{"formula": "Rb2N3I", "sg": "P4/mbm", "case": "(100) surface, 15.5 Å film", "xc": "DFT-r2SCAN", "E_vac − E_VBM [eV]": 5.52}
{"formula": "rhombohedral Bi2Cs2HgRb2", "sg": "R-3m, rhombohedral", "case": "(11-20)-oriented surface, t_film = 6.4 Å", "xc": "DFT-r2SCAN", "calculated band-gap energy [eV]": 0.71}
{"formula": "tetragonal CaMg2Pd9", "sg": "P4/mmm, tetragonal", "case": "Pd-site Ni (Ni(Pd)) (site 3 of 4), 1 out of 18", "xc": "DFT-r2SCAN", "ΔE_sub [eV]": 0.48}
{"formula": "Ti3Cu2Al4", "sg": "C2/m", "case": "(001) surface, 13.5 Å film", "xc": "r2SCAN+rVV10", "E_vac − E_F [eV]": 4.28}
{"formula": "Au3Cu", "sg": "Pmmn", "case": "Ag substituting for Au (site 2 of 2), 1 in 24", "xc": "DFT-PBEsol", "density of states N(E) averaged over approximately E_F ± 0.4 eV [states/eV per atom]": 0.296}
{"formula": "Zn2Cd4S5Se", "sg": "P1", "xc": "SG4", "E_form [eV atom⁻¹]": -0.60}
{"formula": "tetragonal CoFe9MnPt", "sg": "P4mm, tetragonal", "case": "neutral missing Fe atom (v(Fe)) (site 3 of 6), 24 atoms per supercell, pure elements as reference", "xc": "DFT-r2SCAN", "defect formation energy [eV]": 2.10}
{"formula": "LuSi2NbO8", "sg": "I-4", "xc": "DFT-r2SCAN", "length of lattice vector a [angstrom]": 4.710, "unit cell dimension c [angstrom]": 10.57}